Computed values

IrVTaTi [F-43m, cubic] | r²SCAN | interband ε2 (3 eV) 20 | interband ε2 (5 eV) 14
LaMn2Si2 [I4/mmm] | r²SCAN | interband ε2 (0.5 eV) 14 | interband ε2 (0.75 eV) 23 | interband ε2 (1 eV) 16 | interband ε2 (1.25 eV) 19 | interband ε2 (1.5 eV) 18 | interband ε2 (2 eV) 22
Pt2ZrSc2 [P4/mbm, tetragonal] | r²SCAN | interband ε2 (0.5 eV) 75 | interband ε2 (0.75 eV) 47 | interband ε2 (1 eV) 51 | interband ε2 (1.25 eV) 34 | interband ε2 (1.5 eV) 35 | interband ε2 (2 eV) 19
GaNi4Zr [F-43m, cubic] | r²SCAN | interband ε2 (3 eV) 18 | interband ε2 (5 eV) 10
GaZn2Pt [P63/mmc, hexagonal] | r²SCAN | interband ε2 (0.5 eV) 32 | interband ε2 (0.75 eV) 19 | interband ε2 (1 eV) 11 | interband ε2 (1.25 eV) 5.9 | interband ε2 (1.5 eV) 7.0 | interband ε2 (2 eV) 15
Pd5Mg2Sc [I4/mmm, tetragonal] | r²SCAN | interband ε2 (3 eV) 12 | interband ε2 (5 eV) 5.3
HfScSr2As4 [P2/m, monoclinic] | r2SCAN+rVV10 | interband ε2 (0.5 eV) 15 | interband ε2 (0.75 eV) 16 | interband ε2 (1 eV) 7.5 | interband ε2 (1.25 eV) 12 | interband ε2 (1.5 eV) 11 | interband ε2 (2 eV) 9.4
ZnCu11Y [C2/m, monoclinic] | r²SCAN | interband ε2 (3 eV) 11 | interband ε2 (5 eV) 4.6
Ru5Zr2HfSi2 [P4/mbm, tetragonal] | r²SCAN | interband ε2 (0.5 eV) 14 | interband ε2 (0.75 eV) 12 | interband ε2 (1 eV) 17 | interband ε2 (1.25 eV) 21 | interband ε2 (1.5 eV) 24 | interband ε2 (2 eV) 25
AuNi3Y2Si4 [P-4m2, tetragonal] | r²SCAN | interband ε2 (3 eV) 12 | interband ε2 (5 eV) 9.0
AlAu8Ti2 [Immm, orthorhombic] | r²SCAN | interband ε2 (0.5 eV) 60 | interband ε2 (0.75 eV) 48 | interband ε2 (1 eV) 39 | interband ε2 (1.25 eV) 35 | interband ε2 (1.5 eV) 24 | interband ε2 (2 eV) 19
La2Pd5Zn3 [Ibam] | r²SCAN | interband ε2 (0.5 eV) 75 | interband ε2 (0.75 eV) 48 | interband ε2 (1 eV) 33 | interband ε2 (1.25 eV) 25 | interband ε2 (1.5 eV) 21 | interband ε2 (2 eV) 16
InLa2Ca [P4/mmm, tetragonal] | r²SCAN | interband ε2 (0.5 eV) 49 | interband ε2 (0.75 eV) 39 | interband ε2 (1 eV) 38 | interband ε2 (1.25 eV) 35 | interband ε2 (1.5 eV) 26 | interband ε2 (2 eV) 16
Ca5LaZn6 [Cmmm] | r²SCAN | interband ε2 (3 eV) 5.9 | interband ε2 (5 eV) 3.9
Al5ZnPd6 [Immm, orthorhombic] | r²SCAN | interband ε2 (3 eV) 5.0 | interband ε2 (5 eV) 5.1
Pd2Al3 [I4/mmm] | r²SCAN | interband ε2 (0.5 eV) 34 | interband ε2 (0.75 eV) 30 | interband ε2 (1 eV) 26 | interband ε2 (1.25 eV) 20 | interband ε2 (1.5 eV) 13 | interband ε2 (2 eV) 22
Zn3AuLa4 [P4/mmm, tetragonal] | r²SCAN | interband ε2 (0.5 eV) 63 | interband ε2 (0.75 eV) 38 | interband ε2 (1 eV) 33 | interband ε2 (1.25 eV) 30 | interband ε2 (1.5 eV) 25 | interband ε2 (2 eV) 19
Rh5ZrAs [P4/mmm, tetragonal] | r²SCAN | interband ε2 (3 eV) 18 | interband ε2 (5 eV) 12
La [P6/mmm, hexagonal] | r²SCAN | interband ε2 (0.5 eV) 84 | interband ε2 (0.75 eV) 69 | interband ε2 (1 eV) 55 | interband ε2 (1.25 eV) 42 | interband ε2 (1.5 eV) 29 | interband ε2 (2 eV) 24
ZrHf2C3 [Pnma, orthorhombic] | r²SCAN | interband ε2 (0.5 eV) 28 | interband ε2 (0.75 eV) 30 | interband ε2 (1 eV) 25 | interband ε2 (1.25 eV) 20 | interband ε2 (1.5 eV) 17 | interband ε2 (2 eV) 14
Zn4PdLa [Pmma, orthorhombic] | r²SCAN | interband ε2 (0.5 eV) 84 | interband ε2 (0.75 eV) 56 | interband ε2 (1 eV) 34 | interband ε2 (1.25 eV) 25 | interband ε2 (1.5 eV) 20 | interband ε2 (2 eV) 19
Au4AgSb [Cmmm, orthorhombic] | r²SCAN | interband ε2 (3 eV) 9.4 | interband ε2 (5 eV) 5.6
ordered NbAs0.5P0.5 [Imm2, orthorhombic] | r²SCAN | interband ε2 (0.5 eV) 36 | interband ε2 (0.75 eV) 33 | interband ε2 (1 eV) 29 | interband ε2 (1.25 eV) 21 | interband ε2 (1.5 eV) 22 | interband ε2 (2 eV) 23
PtNi8Zr3 [R3m, rhombohedral] | r²SCAN | interband ε2 (3 eV) 15 | interband ε2 (5 eV) 9.6